DFT results

| formula | symmetry | system | method | remark | result |
|---|---|---|---|---|---|
| Si (silicon) | - | Ta_i, global-minimum configuration found for each charge state | HSE | the spin is unsure | principal value of the isotropic elastic dipole tensor, P, for q = +1 and EF = E_VBM (positive = expansive) 5.4 eV |
| Sm-substituted m-phase Hf0.5Zr0.5O2 (P21/c) with a Sm cation fraction of 12.5% and a compensating O-vacancy fraction of 3.12% | - | stress-free, Hf14Zr14Sm4O62 SQS supercell, one configuration | r²SCAN+rVV10 | not checked against measurements | mean high-frequency relative permittivity 4.63 |
| Cr on Zr's site in free-standing monolayer 1T-ZrSe2 | - | - | HSE | the spin is unsure; may be a broken-symmetry spin state; a carrier spreads over the cell; such sites, shapes and spins missed their lab check | overall spin moment when the charge is 0 2 μ_B |
| an O vacancy near the interface of SiO2 on Si(001) (model 2) | - | 1.4 Å into the Si from interface 1, total charge 0, reaction: Si-Si + NH3 → Si-NH2 + H-Si | HISS + transition-state theory with a kT/h prefactor | one path at one site in one model; the bonds that change differ from those named; may include a change elsewhere in the stack; not checked against measurements | log10 of the ZPE-corrected forward rate constant in s⁻¹ at 125 °C -2.2; log10 of the ZPE-corrected forward rate constant in s⁻¹ at 400 °C 4.2; log10 of the backward rate constant in s⁻¹, including ZPE correction, at 125 °C 1.6; log10 of the backward rate constant in s⁻¹, including ZPE correction, at 400 °C 6.4 |
| otherwise clean GaN(10-10), with one Al atom in the nearest like top site that isn't bonded to the site | - | reaction CH3* + H* → CH4(g) (recombinative desorption) at two bonded surface atoms (Ga-CH3 and N-H), surface cell area 1.32 nm² | transition-state theory on r²SCAN+rVV10 | this method missed its lab check on barriers | log10(k/s⁻¹) at 700 °C 1.4; log10(k/s⁻¹) at 900 °C 3.4; log10(k/s⁻¹) at 1100 °C 4.9 |
| gaseous ZrCl(OH) | - | name: chloro(hydroxo)zirconium | B2GP-PLYP-D3(BJ)//ωB97X-D3(BJ) | not checked against measurements | negative-ion vertical detachment energy 1.05 eV |
| low quartz (silicon dioxide) | - | P_O, charge +1, spin 1, about C1 symmetry, nucleus: O with 2 Si at 1.60 to 1.63 Å, 3.02 Å from the atom with the most spin | HSE | the ground state is unsure | p-orbital spin population in the atom's PAW sphere 0.028 electrons |
| two-atom system of uncharged Fe and Ru in free space | - | lowest state found, referenced to the free atoms | scalar-relativistic LDA | not checked against measurements | E_int at R = 0.6 Å 988.4 eV; E_int at R = 0.7 Å 528.9 eV; E_int at R = 0.8 Å 293.9 eV; E_int at R = 0.9 Å 168.8 eV; E_int at R = 1 Å 97.80 eV; E_int at R = 1.1 Å 55.40 eV |
| antipolar Pbca Hf0.5Zr0.5O2 (001) slab in vacuum (6 cation layers) | - | Miller indices referred to a 10.0 × 5.2 × 5.1 Å cell, alternating Hf and Zr planes, under -3% biaxial strain, clean surfaces | one-shot HSE06 on r²SCAN+rVV10 orbitals and geometries | this method missed its lab check; the k-mesh can miss a band edge | IE from the bulk valence band edge (two-face mean) 7.96 eV |
| polar orthorhombic ZrO2 whose cation sites are 6.25% Al and 3.12% Ce, with 1.56% of the O sites vacant to compensate | - | stress-free cell, one SQS of composition Zr29Al2CeO63, uniform +P to -P reversal, polar ↔ spacer layers | GGA-PBEsol | the same calculation in r2SCAN+rVV10 missed its lab check; real films switch at far lower fields | Ec,int from the path's maximum slope, forward direction 6.2 MV/cm; backward-switching intrinsic Ec, from the steepest gradient of the energy–polarization path 5.2 MV/cm |
| clean cobalt (0001) surface | - | MoO2Cl2 adsorbed on a full inhibitor layer of 3-hexyne (bound by hexyne → C6H9* + ½ H2; 3.4 per nm²), in-plane cell area 1.47 nm², pressure of the gas 10 Pa | transition-state theory on optB88-vdW//r²SCAN+rVV10 | not checked against measurements; with estimated vibrations | log10 θ_mol,eq (fractional, non-reactive) at 400 °C -10.4 |
| non-crystalline HfO2 with 6.7 surface OH groups per square nanometer | - | reaction O-H* + Hf(MeCp)2Me2 → O-Hf(MeCp)Me2* + MeCpH (Hf(MeCp)2Me2 = dimethylbis(methylcyclopentadienyl)hafnium) at a full inhibitor layer of butanethiol (bound by BuSH + OH* → C4H9S* + H2O; 3.3 per nm²), less one molecule per cell,, in-plane cell area 1.19 nm², pressure of the gas 10 Pa | transition-state theory on ωB97M-V//r²SCAN+rVV10 | not checked against measurements; an unconfirmed saddle; one patch of a glass that a learned potential made; with estimated vibrations | log10 of the rate constant from the adsorbed state in s⁻¹ at 250 °C -0.7 |
| monoclinic (P21/c) Hf0.5Zr0.5O2 | - | clamped to the polar phase's (011) plane at +1% biaxial strain, in its own lowest orientation, one quasi-random Hf16Zr16O64 cell | r²SCAN+rVV10 | - | mean atomic charge of Hf from Bader analysis 2.72 e; mean atomic charge of Zr from Bader analysis 2.68 e; mean atomic charge of O from Bader analysis -1.35 e |
| uncharged aqueous species [PbCl2(H2O)] | - | trigonal-pyramidal geometry, singlet state | ωB97M-V/SMD//B3LYP-D4 with no outer waters | - | highest occupied molecular orbital (HOMO) energy -9.562 eV; LUMO energy level (E_LUMO, potentially a diffuse state) 0.513 eV; ΔG_solv (implicit solvent) -146.4 kJ mol⁻¹; magnitude of the dipole moment 13.11 D |
| freestanding HfO2 membrane with (001) faces and 6 cation layers, derived from the polar oIII polymorph (Pca2_1) | - | polar along c, 1×2 in-plane supercell, 2 ion pairs adsorbed (OH⁻ on the positive side, H⁺ on the negative side), 1 substitutional beryllium on hafnium sites and 1 oxygen vacancy per 52 Å² supercell, dopants in the cation plane nearest the negative polar surface | r²SCAN+rVV10 | not checked against measurements; includes a lasting rearrangement of the host; sensitive to the arrangement of H | Δ[E_vac(+P face) − E_vac(−P face)] on doping -0.36 eV |
| freestanding ZrO2 membrane with (110) faces and 8 cation layers, derived from the polar oIII polymorph (Pca2_1) | - | polar axis ∥ c, 3 O_ads (peroxide)/37 Å² on each face | r²SCAN+rVV10 | not checked against measurements | E_surf (mean of both faces, relative to the crystal and free O2 at 0 K) 2.33 J/m^2; relative energy ΔE taking the bulk m-phase (P21/c) and isolated O2 at 0 K as zero 711.7 meV per cation; bulk energy of the parent phase with respect to monoclinic P21/c bulk 34.8 meV per cation; reaction energy per O added to the bare film as a peroxide from O2 (negative if favourable) 0.347 eV; magnitude of the vacuum potential step across the slab 0.00 eV; ionization potential change ΔI compared with the bare slab (bulk valence band top to vacuum level, both faces averaged) 1.98 eV |
| Al-doped tetragonal (P42/nmc) ZrO2 with Al on 18.8% of cation sites and compensating vacancies on 4.69% of O sites | - | stress-free, Zr26Al6O61 SQS supercell, one configuration | HSE06 on r²SCAN+rVV10 geometries | not checked against measurements; the polar phase is strongly distorted; the tetragonal cell is distorted, and is tetragonal only on average | highest occupied level relative to that of the polar Pca2_1 phase, aligned at the anions -0.02 eV; lowest unoccupied level relative to that of the polar Pca21 phase, aligned at the anions 0.04 eV |
| amorphous InGaZnO4 (cooled at 3 K/ps) | - | Ga atom (with a share of the trapped electrons; neighbours O at 1.93, 2.03, 2.03 and 2.07 Å; nearest metal Ga at 2.60 Å; 1.21 Å from the defect) at an O vacancy holding one H (charge -1; as H on metal; the missing O was bonded to 1 In, 1 Ga and 2 Zn; nearest metals Ga at 1.2 Å, Ga at 1.7 Å, Ga at 2.8 Å, Zn at 3.0 Å and In at 3.3 Å) | LAK on r²SCAN geometries | such values missed their lab check; a learned potential made the glass; it may ionize in a larger cell; metals trap two of the electrons, and in HSE06 such forms are almost never as stable as charge +1; the sign means little, as η is near 1 | ⁷¹Ga quadrupolar coupling constant C_Q -13.8 MHz; electric-field-gradient (EFG) asymmetry η 0.82 |
| the gas-phase reaction Ru(CO)4(thf) → Ru(CO)3(thf) + CO | - | thf: tetrahydrofuran | PBE0-D3(BJ) | this method missed its lab check | DH_298 (bond dissociation enthalpy) 116.5 kJ mol⁻¹; entropy change of the reaction at 298 K and 1 bar 153 J/(mol K) |
| 4H-SiC | P63mc | Ti on Si's site next to a vacancy of C, on the hexagonal site of C and the quasi-cubic site of Si, net spin 0 μB at charge +2 and 1 μB at charge +1 | HSE | such values missed their lab check | emission bandwidth at 0 K for electron capture by a center of charge +2 0.36 eV |
| an interstitial O2 molecule in amorphous In-Ga-Zn oxide (In:Ga:Zn = 4:2:3) | - | at a site beside a void where it rests at charge 0 as a triplet O2 molecule, with O bonded to no metal, and O bonded to no metal, Fermi level at the conduction band minimum, against O2 gas | r²SCAN | a learned potential made the glass; not checked against measurements, and a related check on crystals missed; without dispersion; one site in one model | energy of formation for charge state 0 0.42 eV; energy of formation for charge state -1 -0.35 eV; energy of formation for charge state -2 -0.67 eV |
| amorphous In-Ga-Zn-O (In:Ga:Zn = 3:1:2) | - | 13 O atoms (those within 4 Å of the defect) at an O vacancy holding one H (charge +1; as H on metal; the missing O was bonded to 2 In and 2 Zn; nearest metals Zn at 1.8 Å, In at 2.1 Å, In at 2.5 Å, Zn at 2.6 Å and In at 3.1 Å) | r²SCAN | not checked against measurements; a learned potential made the glass; without the cell's charged background, about 0.2 eV higher per unit of positive charge | initial-state ⟨EB(defect) − EB(no defect)⟩ for the O 1s level of the same atoms 0.05 eV |
| step MoCl4* + B* → MoCl3* + BCl* on Mo(110) with a preadsorbed B coverage of 23.2 nm⁻² | - | 1.12 nm² surface supercell | RPBE//rev-vdW-DF2 | an adsorbed state may be short-lived; the barrier may be too high, as the path starts above the reactants' lowest state | transition-state energy relative to the separately adsorbed reactants 0.99 eV |
| gaseous SiH2(OtBu)⁺ | - | singlet, cation of: (tert-butoxo)dihydridosilicon | ωB97X-D3(BJ) | - | ZPE 3.910 eV |
| the gas-phase ligand exchange Ir(CH2CHCH2)(CO)3 + AlCl3 → IrCl(CO)3 + Al(CH2CHCH2)Cl2 | - | - | r²SCAN-D4//ωB97X-D3(BJ) | not checked against measurements | enthalpy of reaction at 298 K 81.9 kJ mol⁻¹ |
| clean tungsten (110) surface | - | MoOCl4 adsorbed on a full inhibitor layer of acetic acid (bound by AcOH → C2H3O2* + ½ H2; 7.4 per nm²), less one molecule per cell,, 1.48 nm² surface unit cell | optB88-vdW//r²SCAN+rVV10 | not checked against measurements; the adsorbed precursor is ionized, so this holds only at about one per cell | E_ads of the molecule (negative = bound) -2.29 eV |
| InN (indium(III) nitride) | P6_3mc, #186 | (0001) lamella of four cubic-stacked layers, two interfaces together, periodic repeat of 57 Å | HSE06 on r²SCAN geometries | not checked against measurements | computed decrease in band gap 0.174 eV; valence band maximum relative to that of the perfect crystal 0.108 eV; E_CBM − E_CBM(perfect crystal) -0.066 eV; computed energy gap Eg of the pristine crystal (no fault) 0.679 eV |
| aqueous cleavage of the Ge-O bond of GeH(GeH3)2-OH (a cluster model of germanium) by HF2⁻ | - | associative pathway, 3 additional explicit waters, etchant concentration 1 mol/L | r²SCAN-D4/SMD//B3LYP-D4 | this method missed its lab check | largest free energy barrier at 25 °C measured from the reactants or any preceding minimum 40.0 kJ mol⁻¹; common logarithm of the transition-state theory (TST) rate per bond per second in 1 molar etchant at 25 °C 5.8 |
| H12Si108 model of a-Si:H with 10% H | - | one Ne atom, bottleneck in one amorphous cell, ringed by 16 Si atoms, centred 1.38 Å from the closest atom of the unperturbed matrix, shortest contact d(Ne–H) = 2.00 Å | r²SCAN+rVV10 | a learned potential made the glass | distance covered in the barrier-crossing hop 5.7 Å; maximum net displacement of a glass atom in the jump over the barrier 0.1 Å; barrier height of that single hop above the higher of its two minima, at coarser numerical settings 0.92 eV; barrier height of that single hop above the lower of its two minima, at coarser numerical settings 0.98 eV |
| LaScO3 crystallized in a perovskite lattice | - | single-domain (110) film, +2% biaxial epitaxial strain, Pnma, apc ≤ bpc, at 0 K and constant strain | DFT-LDA | not checked against measurements | avg. static dielectric constant κ 31.7; out-of-plane static dielectric constant 31.4; static relative permittivity along the a axis 29.9; static relative permittivity along the b axis 29.9; zero-frequency relative permittivity for E ∥ c 35.4 |
| amorphous In2O3 | - | O atom (bonded to 4 In; 3.55 Å from the defect) at interstitial H (charge -1; as a hydroxyl; nearest metals In at 2.6 Å, In at 2.6 Å, In at 2.8 Å, In at 2.9 Å and In at 3.0 Å) | HSE06 on r²SCAN geometries | such values missed their lab check; a learned potential made the glass; it may ionize in a larger cell; metals trap two of the electrons, and in HSE06 such forms are almost never as stable as charge +1; includes a lasting rearrangement of the glass | electric quadrupole coupling constant C_Q of the O-17 nucleus -3.23 MHz |
| gas-phase oxidative addition MoCp2 + H2 → MoH2Cp2 | - | - | PBE0-D3(BJ) on a saddle from the learned potential OrbMol-v2 | not checked against measurements; DFT didn't confirm this saddle | singlet TS electronic energy with respect to the isolated reactants 35.0 kJ mol⁻¹ |